{"formula": "Mn3Pd", "sg": "P-4m2, #115", "xc": "PBEsol", "theoretical density [g/cm^3]": 8.785, "average nearest-neighbor distance ⟨dNN⟩ [angstrom]": 2.585, "lattice parameter a [angstrom]": 3.653, "unit cell dimension c [angstrom]": 3.843, "average of the 12 shortest interatomic distances from the Pd site [angstrom]": 2.629}
{"formula": "Ti2ZnGa3", "sg": "Cmmm", "xc": "HISS", "theoretical electronic band gap [eV]": 0.00}
{"formula": "Mo2Ta2S5Te3", "sg": "P3m1, #156", "xc": "LDA", "remark": "doubtful", "net magnetic moment μ [μ_B/atom]": 0.00}
{"formula": "AsS2", "sg": "R-3m, #166", "xc": "HSE06+D3(BJ)", "formation enthalpy [eV per atom]": -0.04}
{"formula": "fluorite-type neptunium dihydride", "xc": "HSE06", "remark": "not the ground state", "average volume per atom [Å^3/atom]": 11.7}
{"formula": "TcCuF6", "sg": "R-3, #148", "case": "-0.75% biaxial strain in the (0001) plane", "xc": "r2SCAN", "average volume per atom [Å^3/atom]": 12.0}
{"formula": "Sc4Au3Cu", "sg": "P4/mmm", "case": "+1.5% biaxial strain in the (001) plane", "xc": "vdW-DF-cx", "electronic DOS in a window of about ±0.2 eV centered on the Fermi energy [states/eV per atom]": 0.775}
{"formula": "Pb3CdSnS5", "sg": "R3m, #160", "xc": "HSE06", "average volume per atom [Å^3/atom]": 24.8}